Simulation summary

heavily doped ZnSe (F-43m) with 1.56% substitution of Zn by Ga ([Ga] = 3.4×10²⁰ cm⁻³), periodic charge-neutral doping, pristine r2SCAN lattice constants, SOC not included by r2SCAN (remark: the same calculation in HSE06 missed its lab check) -> BM shift (undoped host, RBA, same electron density n) 0.953 eV, electron effective mass from the plasma frequency (undoped host, rigid bands, same n) 0.300 m_0, unscreened plasma frequency ħω_p (rigid-band model of the undoped host, same electron density) 1.26 eV
2H-MoTe2 (space group P63/mmc) with Sb replacing 1% of the Te atoms (2.6×10²⁰ cm⁻³), non-SOC calculation, bulk layered phase, ordered array of charge-neutral dopants, undoped lattice constants from r2SCAN+rVV10 by TASK on r2SCAN+rVV10 geometries (remark: the same calculation in HSE06 missed its lab check; the sampled k-points may miss some valleys) -> shift of the absorption edge to higher energy in the dopant-free host with the same number of holes in jellium 0.057 eV, hole optical effective mass (undoped host, same hole concentration, jellium background) 1.10 m_0, unscreened plasma energy of the pristine host with as many holes and a uniform compensating background charge 0.571 eV
GaSb (F-43m) with Se on 3.12% of the Sb sites (5.5×10²⁰ cm⁻³), periodic array of neutral dopants, at the undoped r2SCAN+rVV10 lattice, no spin-orbit coupling by TASK on r2SCAN geometries (remark: the same calculation in HSE06 missed its lab check; the sampled k-points may miss some valleys) -> blue shift of the absorption edge of the undoped host at the same electron concentration in jellium 0.597 eV, conductivity effective mass of the undoped host with an equal electron concentration in jellium 0.175 m_0, unscreened plasma energy ħω_p of the undoped host at the same electron density in jellium 2.08 eV
Ge (Fd-3m) with Be on 1.56% of the Ge sites (6.8×10²⁰ cm⁻³), periodic array of neutral dopants, at the undoped r2SCAN lattice, no spin-orbit coupling, conduction band edge taken at L by TASK on r2SCAN geometries (remark: the same calculation in HSE06 missed its lab check) -> absorption-edge blueshift of the pristine host in the rigid-band approximation (RBA) at equivalent hole doping 0.974 eV, conductivity effective mass of the undoped host with the same number of holes in the rigid-band model 0.297 m_0, ħω_p (unscreened, undoped host in the RBA, equal hole density) 2.52 eV
MgZnO2 (Pmc21) with F on 6.25% of the O sites (2.6×10²¹ cm⁻³), ordered alloy, periodic array of neutral dopants, site beside 2 Mg and 2 Zn, at the undoped r2SCAN lattice, site symmetry m, no spin-orbit coupling by HSE06 on r2SCAN geometries (remark: this method missed its lab check; another form is close in energy, and other methods may prefer it) -> BM shift (undoped host, RBA, same electron density n) 1.617 eV, electron effective mass from the plasma frequency (undoped host, rigid bands, same n) 0.575 m_0, unscreened plasma frequency ħω_p (rigid-band model of the undoped host, same electron density) 2.52 eV
heavily doped ZnSe (F-43m) with 1.56% substitution of Se by I ([I] = 3.4×10²⁰ cm⁻³), periodic charge-neutral doping, pristine r2SCAN lattice constants, SOC not included by TASK on r2SCAN geometries (remark: the same calculation in HSE06 missed its lab check) -> BM shift (undoped host, RBA, same electron density n) 0.845 eV, electron effective mass from the plasma frequency (undoped host, rigid bands, same n) 0.321 m_0, unscreened plasma frequency ħω_p (rigid-band model of the undoped host, same electron density) 1.22 eV
ZnO (P63mc) with Br on 1.39% of the O sites (5.9×10²⁰ cm⁻³), periodic array of neutral dopants, at the undoped r2SCAN lattice, no spin-orbit coupling by TASK on r2SCAN geometries (remark: the same calculation in HSE06 missed its lab check) -> BM shift (undoped host, RBA, same electron density n) 0.882 eV, electron effective mass from the plasma frequency (undoped host, rigid bands, same n) 0.398 m_0, unscreened plasma frequency ħω_p (rigid-band model of the undoped host, same electron density) 1.43 eV
heavily doped ZnTe (F-43m) with 1.56% substitution of Zn by Al ([Al] = 2.8×10²⁰ cm⁻³), ordered doping with neutral centers, lattice parameters constrained to undoped r2SCAN+rVV10 values, excluding spin-orbit coupling by TASK on r2SCAN geometries (remark: the same calculation in HSE06 missed its lab check; the sampled k-points may miss some valleys) -> blue shift of the absorption edge of the undoped host at the same electron concentration in jellium 0.426 eV, conductivity effective mass of the undoped host with an equal electron concentration in jellium 0.250 m_0, unscreened plasma energy ħω_p of the undoped host at the same electron density in jellium 1.24 eV
ZnTe (F-43m) with Br on 6.25% of the Te sites (1.1×10²¹ cm⁻³), periodic array of neutral dopants, at the undoped r2SCAN+rVV10 lattice, no spin-orbit coupling by HSE06 on r2SCAN geometries (remark: this method missed its lab check) -> BM shift (undoped host, RBA, same electron density n) 0.815 eV, electron effective mass from the plasma frequency (undoped host, rigid bands, same n) 0.276 m_0, unscreened plasma frequency ħω_p (rigid-band model of the undoped host, same electron density) 2.35 eV
zinc-doped γ-InSe, R3m, with Zn substituting for 2% of the In atoms (3.4×10²⁰ /cm³), bulk layered host, neutral dopants in periodic supercell geometry at the site neighboring 3 Se and 1 In (bottom half of the layer in z), lattice held at undoped r2SCAN+rVV10 values, site sym. 3m, w/o SOC by TASK on r2SCAN+rVV10 geometries (remark: the same calculation in HSE06 missed its lab check; another form is close in energy, and other methods may prefer it) -> optical band gap widening 0.405 eV, optical effective mass of the valence-band holes 0.548 m_0, Drude plasma frequency 0.924 eV
Cl:CdSe in the wurtzite (P6₃mc) structure at [Cl] = 4.9×10²⁰ cm⁻³, i.e. 2.78% of the Se sites, ordered doping with neutral centers, lattice parameters constrained to undoped r2SCAN+rVV10 values, excluding spin-orbit coupling by LAK on r2SCAN geometries (remark: the same calculation in HSE06 missed its lab check) -> BM shift (undoped host, RBA, same electron density n) 1.159 eV, electron effective mass from the plasma frequency (undoped host, rigid bands, same n) 0.337 m_0, unscreened plasma frequency ħω_p (rigid-band model of the undoped host, same electron density) 1.41 eV
MgZnO2 (Pmc21) with In on 3.12% of the Mg sites (6.6×10²⁰ cm⁻³), ordered alloy, periodic array of neutral dopants, at the undoped r2SCAN lattice, no spin-orbit coupling by r2SCAN (remark: the same calculation in HSE06 missed its lab check) -> BM shift (undoped host, RBA, same electron density n) 0.760 eV, electron effective mass from the plasma frequency (undoped host, rigid bands, same n) 0.439 m_0, unscreened plasma frequency ħω_p (rigid-band model of the undoped host, same electron density) 1.44 eV
Ti-doped Zn2SnO4 (P4122) with 3.12% of the Zn sites substituted (7.7×10²⁰ cm⁻³), charge-neutral periodic doping, site bonded to 6 oxygen atoms, cell fixed to the undoped r2SCAN lattice, no spin-orbit interaction by r2SCAN (remark: the same calculation in HSE06 missed its lab check) -> BM shift (undoped host, RBA, same electron density n) 0.963 eV, electron effective mass from the plasma frequency (undoped host, rigid bands, same n) 0.399 m_0, unscreened plasma frequency ħω_p (rigid-band model of the undoped host, same electron density) 1.63 eV
crystalline germanium (Fd-3m) with 3.4×10²⁰ cm⁻³ of zinc impurities occupying 0.781% of the lattice sites, periodically doped with neutral impurities, r2SCAN cell parameters from before doping, excluding SOC, CB edge read at the L point by r2SCAN (remark: the same calculation in HSE06 missed its lab check) -> absorption-edge blueshift of the pristine host in the rigid-band approximation (RBA) at equivalent hole doping 0.637 eV, conductivity effective mass of the undoped host with the same number of holes in the rigid-band model 0.287 m_0, ħω_p (unscreened, undoped host in the RBA, equal hole density) 1.81 eV
InN:Si (P63mc, [Si] = 2.0×10²¹ cm⁻³, 6.25% of In sites), periodic charge-neutral doping, pristine r2SCAN lattice constants, SOC not included by r2SCAN (remark: the same calculation in HSE06 missed its lab check) -> BM shift (undoped host, RBA, same electron density n) 2.332 eV, electron effective mass from the plasma frequency (undoped host, rigid bands, same n) 0.576 m_0, unscreened plasma frequency ħω_p (rigid-band model of the undoped host, same electron density) 2.19 eV
Mo-doped Zn2SnO4 (P4122) with 3.12% of the Zn sites substituted (7.7×10²⁰ cm⁻³), charge-neutral periodic doping, site bonded to 6 oxygen atoms, cell fixed to the undoped r2SCAN lattice, no spin-orbit interaction by TASK on r2SCAN geometries (remark: the same calculation in HSE06 missed its lab check) -> BM shift (undoped host, RBA, same electron density n) 0.881 eV, electron effective mass from the plasma frequency (undoped host, rigid bands, same n) 0.416 m_0, unscreened plasma frequency ħω_p (rigid-band model of the undoped host, same electron density) 1.60 eV
diamond-cubic Ge (Fd-3m) with 3.12% of its atoms replaced by V (1.4×10²¹ cm⁻³), periodically doped with neutral impurities, r2SCAN cell parameters from before doping, excluding SOC, CB edge read at the L point by HSE06 on r2SCAN geometries (remark: this method missed its lab check) -> absorption-edge blueshift of the pristine host in the rigid-band approximation (RBA) at equivalent hole doping 0.883 eV, conductivity effective mass of the undoped host with the same number of holes in the rigid-band model 0.318 m_0, ħω_p (unscreened, undoped host in the RBA, equal hole density) 2.44 eV
wurtzite CdS (P63mc) with Cl on 6.25% of the S sites (1.2×10²¹ cm⁻³), periodic array of neutral dopants, at the undoped r2SCAN+rVV10 lattice, no spin-orbit coupling by LAK on r2SCAN geometries (remark: the same calculation in HSE06 missed its lab check) -> BM shift (undoped host, RBA, same electron density n) 1.521 eV, electron effective mass from the plasma frequency (undoped host, rigid bands, same n) 0.508 m_0, unscreened plasma frequency ħω_p (rigid-band model of the undoped host, same electron density) 1.84 eV
Ga-doped Zn2SnO4 (P4122) with 3.12% of the Zn sites substituted (7.7×10²⁰ cm⁻³), charge-neutral periodic doping, site bonded to 6 oxygen atoms, cell fixed to the undoped r2SCAN lattice, dopant site symmetry 2, no spin-orbit interaction by TASK on r2SCAN geometries (remark: the same calculation in HSE06 missed its lab check; another form is close in energy, and other methods may prefer it) -> BM shift (undoped host, RBA, same electron density n) 0.881 eV, electron effective mass from the plasma frequency (undoped host, rigid bands, same n) 0.416 m_0, unscreened plasma frequency ħω_p (rigid-band model of the undoped host, same electron density) 1.60 eV
R3m InGaZnO4 with H substituted for 1% of the O atoms (4.9×10²⁰ cm⁻³), Ga and Zn on distinct layers, neutral supercell dopants, site coordinated by 1 Ga + 3 Zn, host r2SCAN lattice constants, SOC neglected by TASK on r2SCAN geometries (remark: the same calculation in HSE06 missed its lab check) -> BM shift (undoped host, RBA, same electron density n) 0.721 eV, electron effective mass from the plasma frequency (undoped host, rigid bands, same n) 0.369 m_0, unscreened plasma frequency ħω_p (rigid-band model of the undoped host, same electron density) 1.35 eV
heavily doped GaSb (F-43m) with 3.12% substitution of Ga by Ca ([Ca] = 5.5×10²⁰ cm⁻³), neutral dopant superlattice, lattice fixed at the undoped r2SCAN+rVV10 value, 3m site, without SOC by TASK on r2SCAN geometries (remark: the same calculation in HSE06 missed its lab check; another form is close in energy, and other methods may prefer it) -> optical band gap widening 0.445 eV, optical effective mass of the valence-band holes 0.342 m_0, Drude plasma frequency 1.49 eV
Al-doped Zn2SnO4 (P4122), 6.25% Al_Zn, 1.5×10²¹ cm⁻³, charge-neutral periodic doping, site bonded to 6 oxygen atoms, cell fixed to the undoped r2SCAN lattice, dopant site symmetry 2, no spin-orbit interaction by TASK on r2SCAN geometries (remark: the same calculation in HSE06 missed its lab check) -> BM shift (undoped host, RBA, same electron density n) 1.284 eV, electron effective mass from the plasma frequency (undoped host, rigid bands, same n) 0.487 m_0, unscreened plasma frequency ħω_p (rigid-band model of the undoped host, same electron density) 2.09 eV
InAs (F-43m) at 6.25% Ca occupancy of the In site (1.1×10²¹ Ca atoms per cm³), ordered doping with neutral centers, lattice parameters constrained to undoped r2SCAN+rVV10 values, excluding spin-orbit coupling by HSE06 on r2SCAN geometries (remark: this method missed its lab check) -> absorption-edge blueshift of the pristine host in the rigid-band approximation (RBA) at equivalent hole doping 0.592 eV, conductivity effective mass of the undoped host with the same number of holes in the rigid-band model 0.477 m_0, ħω_p (unscreened, undoped host in the RBA, equal hole density) 1.79 eV
heavily bromine-doped SnO2 (P42/mnm) with 1.04% oxygen-site substitution (5.7×10²⁰ cm⁻³), periodic neutral dopants on C_2v sites, pristine r2SCAN cell, no SOC by TASK on r2SCAN geometries (remark: the same calculation in HSE06 missed its lab check; another form is close in energy, and other methods may prefer it) -> BM shift (undoped host, RBA, same electron density n) 0.956 eV, electron effective mass from the plasma frequency (undoped host, rigid bands, same n) 0.358 m_0, unscreened plasma frequency ħω_p (rigid-band model of the undoped host, same electron density) 1.49 eV